First-principles data

Formula; Symmetry; Case; Theory; Remark; Result
Pca2_1 ZrO2 (011) slab in vacuum (8 cation layers); -; polar axis c, with 1 × (O replaced by NH) on each face per 38 Å² cell; PBEsol on r2SCAN+rVV10 geometries; "not checked against measurements; includes the effect of the field from its faces' net charge; the bare film is only metastable; it may have no barrier to the lower form; only metastable"; formation energy per NH replacing one O of the pristine slab, using NH3 and producing H2O (negative if favorable) 1.001 eV
H on O's site in a stack of amorphous HfO2 and amorphous SiO2 between TiN(001) electrodes with 1.7 more O per nm²; -; 10.9 Å from the electrode's outer plane at interface 1 (with the amorphous HfO2) and 1.3 Å from the boundary between the oxides, in the amorphous HfO2, at a site bonded to 3 Hf, 8.6×10¹³ per cm²; HSE06; one site in one model; "defect charge state with E_F aligned to the electrode Fermi level -1 e; shortest bond distance from the H atom, to a neighboring Hf 1.870 Å"
HfZrO4; Pc; defect pair of a F dopant on an O site and a Ti dopant on a Hf site, polar orthorhombic phase, Hf and Zr in alternate (001) planes, charge -1, spin 1, on the O site with 2 Hf and 1 Zr at a mean 2.11 Å, about C1 symmetry, nucleus: Hf with 7 O at 2.06 to 2.22 Å, 3.38 Å from the atom with the most spin; HSE06; "hardly checked against measurements for such a metal; the isotropic part lacks core polarization"; "¹⁷⁷Hf A-tensor eigenvalue of smallest magnitude 4.42 MHz; ¹⁷⁷Hf principal hyperfine coupling constant (middle by magnitude) 4.85 MHz; ¹⁷⁷Hf A-tensor eigenvalue of largest magnitude 4.89 MHz"
the transition state of the gas-phase silylation Cu(P(CH3)3)(acac) + Si2H6 → Cu(P(CH3)3)(SiH3) + SiH3OC(CH3)(CHC(CH3)(O)); -; "singlet path; acac: acetylacetonate"; ωB97X-D3(BJ); -; "forming Si–O bond length 1.79 Å; Mayer bond order of the forming Si-O bond 0.74"
monoclinic HfO2; -; defect pair of a W dopant on a Hf site and an O vacancy, on the O site with 4 Hf neighbours at a mean 2.20 Å, net spin 2 μB at charge 0 and 3 μB at charge -1, in a metastable form at charge -1; r2SCAN; -; "total mass-weighted distortion ΔQ (0/-1) 2.49 amu^½ Å; maximum ionic displacement between the 0 and -1 charge states 0.14 Å"
(001)-oriented polar orthorhombic HfO2 (space group Pca2_1) between short-circuited titanium-terminated TiN(111) electrodes; -; 8 cation planes thick, rock-salt TiN strained to fit the film, abrupt single-domain model, polarization counted from cubic fluorite, with 1/2 O removed and 1/2 N added for each outermost cation at its top interface, at the bottom electrode; r2SCAN+rVV10; "this method missed its lab check; a band edge is near the Fermi level in r2SCAN+rVV10, so carriers may spill into the film; includes any change in the interface's bonding"; λ_eff -0.022 Å
amorphous In-Ga-Zn oxide (In:Ga:Zn = 5:1:6); -; "Zn atom (bonded to 4 O; 2.65 Å from the defect) at an O vacancy with one H 2.1 Å away (charge -1; as H on metal; the missing O was bonded to 2 In and 2 Zn; the metals nearest to the vacant site are In at 1.4 Å, Zn at 2.2 Å, Zn at 2.6 Å, Zn at 2.7 Å and In at 2.7 Å)"; r2SCAN; "such values missed their lab check; a learned potential made the glass; the structure isn't a minimum in HSE06; it may ionize in a larger cell; metals trap two of the electrons, and in HSE06 such forms are almost never as stable as charge +1"; "⁶⁷Zn C_Q 20.8 MHz; electric-field-gradient (EFG) asymmetry η 0.48"
beta-Ga2O3; C2/m; Fe on Ga's site, charge -1, spin 2, on the Ga site with 6 O at a mean 2.00 Å, about Cs symmetry, nucleus: O with 2 Ga at 1.81 Å and 1 Fe at 2.01 Å, 2.01 Å from the atom with the most spin; r2SCAN on HSE06 geometries; in a test radical the isotropic part was over 25% off the all-electron value; "¹⁷O A_iso -16.7 MHz; ¹⁷O dipolar hyperfine coupling T (A∥ = a_iso + 2T) -1.33 MHz"
clean Pt(111); -; "C atom (in C5H5Co; bonded to H, 2 C and Co; one of 5 alike) of the adsorbed product of the step Co(C5H5)(CO)* → Co(C5H5)* + CO* (earlier: CoCp(CO)2 dissociates at its bond to CO), coverage 0.94 per nm²"; RPBE ΔSCF on r2SCAN+rVV10 geometries; "its lab check passed, but had no case like this; the program warned about the relaxation's electronic state; the product may have lower forms"; binding energy of the C 1s photoemission line (zero at the Fermi level, calibrated using one measured line) 283.94 eV
H_i in a-In-Mg-O (In:Mg = 5:1); -; mean over 3 sites with 3 In around the site, Fermi level at the conduction band minimum, against ½H2; HSE06; "a learned potential made the glass; not checked against measurements"; E_form at charge -1 (only hydride sites included at charge -1) 1.31 eV
cyclo[CCCH2CH2CCCHCH] adsorbed on Ir(100); -; -; rev-vdW-DF2; this method missed its lab check; energy of formation from CH4(g) and H2(g) 6.83 eV
α-cristobalite SiO2(101) with 4.9 single silanols per nm²; -; "C atom (in C12H14O3Y; bonded to H, 2 C and Y; one of 6 alike) of the adsorbed product of the step O-Y(MeCp)2* + O3 → O-Y(MeCp)(MeCpO3)* (earlier: Y(MeCp)3 binds at O-H and loses MeCp as MeCpH), coverage 0.61 per nm²"; PBEsol ΔSCF on r2SCAN+rVV10 geometries; "its lab check passed, but had no case like this; the product may have lower forms"; binding energy E_b of the carbon 1s level with respect to the vacuum level of the surface without adsorbates (calibrated to one measured line) 289.21 eV